{"compound": "tetragonal Ni4PdSc5(110) slab", "space_group": "P4/mmm, no. 123", "system": "8.9 Å film", "method": "r2SCAN meta-GGA", "WF [eV]": 3.52}